Simulation summary

Crystal, Symmetry, Case, Method, DOS within ~0.2 eV of E_F [states/eV per atom], Strain energy [meV atom⁻¹], Half-trace of the in-plane stress tensor (compression negative) [GPa]
Al₃Ag₄, Immm, under biaxial strain of -2% in the (001) plane, PBEsol, 0.242, 6.129, -3.276